Simulation summary

optB86b-vdW on r2SCAN geometries predicts that interstitial Cr in Ta4N5 (I4/m) (remark: not checked against measurements) has a heat of solution of Cr from bulk chromium of 1.34 eV.